Calculated properties

SiO2-covered Si(001), Si atom (bonded to 1 O at 1.64 Å and 3 Si at 2.40 to 2.58 Å; 1.3 Å from the defect's centre; 0.6 Å into the Si from the interface) at an O vacancy (charge 0; 0.3 Å into the Si from the interface) in a stack by r2SCAN ΔSCF on HSE06 geometries (remark: atoms' shifts narrowly missed their lab check; one small model of the interface; the frozen core made Si's shifts 12% too large in test molecules) => core-level Si 2p binding-energy shift (relative to the same atom without the defect) -0.73 eV
SiO2 on the polar faces of 4H-SiC, Si atom (bonded to 1 H at 1.48 Å and 3 C at 1.84 to 1.88 Å; bonded to the added H; 0.9 Å into the 4H-SiC from the interface at the Si face (0001) of 4H-SiC) at interstitial H (charge +1; 0.6 Å into the amorphous SiO2 from the interface at the Si face (0001) of 4H-SiC) in a stack by r2SCAN ΔSCF on HSE06 geometries (remark: atoms' shifts narrowly missed their lab check; one small model of the interface; the frozen core made Si's shifts 12% too large in test molecules) => core-level Si 2p binding-energy shift (relative to the mean line inside the 4H-SiC without the defect) 0.43 eV
HfO2/SiO2 gate stack on Si(001), Si atom (bonded to 1 P at 2.27 Å and 3 Si at 2.32 to 2.35 Å; bonded to the added P; 2.0 Å into the Si from the Si/SiO2 interface at the channel's upper face) at a Si dangling bond (backed by two Si and one O) with P in place of the Si (charge 0; 0.5 Å into the Si from the Si/SiO2 interface at the channel's upper face) in a stack by HSE06 ΔSCF (remark: atoms' shifts narrowly missed their lab check; one small model of the interface; the frozen core made Si's shifts 12% too large in test molecules) => core-level Si 2p binding-energy shift (relative to the same atom without the defect) 0.33 eV
amorphous Y2O3 on an amorphous SiO2 substrate, Si atom (bonded to 4 O at 1.60 to 1.61 Å; 5.7 Å into the amorphous SiO2 from the interface) in a stack by r2SCAN ΔSCF on HSE06 geometries (remark: atoms' shifts narrowly missed their lab check; one small model of the interface; the frozen core made Si's shifts 12% too large in test molecules) => core-level Si 2p binding-energy shift (relative to the mean line inside the amorphous SiO2) -0.17 eV
β-Si3N4, V_N-B_Si pair, charge 0, on the N site with 3 Si at 1.73 Å, atom: Si with 3 N at 1.75 to 1.76 Å, 1.6 Å from the defect by PBEsol ΔSCF on r2SCAN geometries (remark: such values missed their lab check; the frozen core may make Si's shifts 10 to 20% too large) => core-level Si 2p binding-energy shift (relative to the perfect crystal) -0.31 eV
diamond cubic Si (Fd-3m, No. 227), N_i-Te_Si pair, charge +1, atom: Si with 3 Si at 2.34 to 2.36 Å and 1 Te at 2.60 Å, 2.6 Å from the defect by r2SCAN ΔSCF (remark: such values missed their lab check; one k-point can split like atoms by about 0.3 eV; the frozen core may make Si's shifts 10 to 20% too large) => core-level Si 2p binding-energy shift (relative to the perfect crystal) 0.88 eV, initial-state part of the Si 2p shift (relative to the perfect crystal) 0.93 eV, final-state (screening) part of the Si 2p shift (relative to the perfect crystal) -0.05 eV
4H-SiC, C_i-C_Si pair, 4H polytype, charge +2, on the Si site with 4 C at 1.88 to 1.89 Å, atom: Si with 4 C at 1.87 to 2.03 Å, 3.1 Å from the defect by HSE06 ΔSCF on r2SCAN geometries (remark: such values missed their lab check; the frozen core may make Si's shifts 10 to 20% too large) => core-level Si 2p binding-energy shift (relative to the same site in the perfect crystal) 1.06 eV, core-level Si 2p binding-energy shift (relative to the mean over Si's sites in the perfect crystal) 1.04 eV
zircon-type HfSiO4, Zn_Hf defect, charge -2, atom: Si with 4 O at 1.60 to 1.64 Å, 3.0 Å from the defect by r2SCAN ΔSCF (remark: such values missed their lab check; the frozen core may make Si's shifts 10 to 20% too large) => core-level Si 2p binding-energy shift (relative to the perfect crystal) -0.98 eV, initial-state part of the Si 2p shift (relative to the perfect crystal) -0.98 eV, final-state (screening) part of the Si 2p shift (relative to the perfect crystal) 0.00 eV